InSbSe3 (space group Cmc21) | r²SCAN+rVV10 | exfoliation energy 17.0 meV/Å² | exfoliation energy 46 meV/atom | exfoliation energy for a more favorable stacking order 18.0 meV/Å²
YGaF6 (space group C2/m) | r²SCAN+rVV10 | exfoliation energy 25.0 meV/Å² | exfoliation energy 81 meV/atom | exfoliation energy of the unrelaxed monolayer 31.5 meV/Å² | monolayer ionization potential 10.17 eV
YFeB (yttrium iron boride) (space group P4/nmm) | r²SCAN+rVV10 | exfoliation energy 107.8 meV/Å² | exfoliation energy 212 meV/atom | N(EF) of the monolayer 0.24 per eV per atom | energy overlap between the valence and conduction bands of a single layer 0.49 eV | monolayer WF 3.39 eV
RhV2Te6 (rhodium vanadium telluride) (space group C2/m) | r²SCAN+rVV10 | exfoliation energy 23.6 meV/Å² | exfoliation energy 94 meV/atom | N(EF) of the monolayer 0.27 per eV per atom | monolayer WF 4.84 eV | layer thickness between outermost atomic planes 3.70 Å
LiScGeS3 (space group P2_1/m) | r²SCAN+rVV10 | exfoliation energy 30.1 meV/Å² | exfoliation energy 56 meV/atom | monolayer ionization potential 5.40 eV | electron affinity of an isolated layer 3.70 eV
MnGa2Cl8 (manganese gallium chloride) (space group Pc) | r²SCAN+U+rVV10 | exfoliation energy 12.6 meV/Å² | exfoliation energy 50 meV/atom | monolayer ionization potential 7.88 eV | electron affinity of an isolated layer 3.44 eV
Ge2As2Te5 (space group P-3m1) | r²SCAN+rVV10 | exfoliation energy 20.6 meV/Å² | exfoliation energy 34 meV/atom | monolayer ionization potential 4.72 eV
Sr-Zn-Al compound Sr2ZnAl (space group R3m) | r²SCAN+rVV10 | exfoliation energy 38.4 meV/Å² | exfoliation energy 167 meV/atom | N(EF) of the monolayer 0.64 per eV per atom | monolayer WF 2.61 eV | net moment μ_net of the free-standing layer 0.40 μB per formula unit
CuPt2F12 (copper platinum fluoride) (space group P-1) | r²SCAN+rVV10 (remark: The free layer's work function lies outside the usual range, so it may be wrong) | exfoliation energy 21.1 meV/Å² | exfoliation energy 32 meV/atom | N(EF) of the monolayer 0.68 per eV per atom | monolayer WF 9.44 eV
AsTe2 (space group C2/m) | r²SCAN+rVV10 | exfoliation energy 19.4 meV/Å² | exfoliation energy 114 meV/atom | exfoliation energy of the unrelaxed monolayer 30.9 meV/Å²
Sn2SeI2 (space group R-3m) | r²SCAN+rVV10 | exfoliation energy 13.9 meV/Å² | exfoliation energy 46 meV/atom | monolayer ionization potential 5.39 eV | electron affinity of an isolated layer 4.21 eV
Ni5GeS2 (space group I4/mmm) | r²SCAN+rVV10 | exfoliation energy 30.1 meV/Å² | exfoliation energy 47 meV/atom | N(EF) of the monolayer 0.39 per eV per atom | monolayer WF 5.30 eV | layer thickness between outermost atomic planes 6.12 Å
Cd(OH)Br (space group P6_3mc) | r²SCAN+rVV10 | exfoliation energy 45.0 meV/Å² | exfoliation energy 137 meV/atom | exfoliation energy of the unrelaxed monolayer 65.8 meV/Å² | vacuum level shift ΔE_vac across the layer 3.59 eV | layer thickness between outermost atomic planes 3.66 Å
ZrTe2S6 (space group C2/m) | r²SCAN+rVV10 | exfoliation energy 16.3 meV/Å² | exfoliation energy 67 meV/atom | exfoliation energy for a more favorable stacking order 17.3 meV/Å²
Cr3SeBr7 (space group P3m1) | r²SCAN+U+rVV10 | exfoliation energy 14.9 meV/Å² | exfoliation energy 62 meV/atom | vacuum level shift ΔE_vac across the layer 0.18 eV | net moment μ_net of the free-standing layer 9 μB per formula unit
Al3Te4 (aluminum telluride) (space group R-3m) | r²SCAN+rVV10 | exfoliation energy 17.0 meV/Å² | exfoliation energy 34 meV/atom | N(EF) of the monolayer 0.20 per eV per atom | monolayer WF 4.80 eV | layer thickness between outermost atomic planes 9.91 Å